Computed values

SnMoS3Te (space group P3m1) by PBE+D3(BJ) -> formation energy from the elements -0.47 eV per atom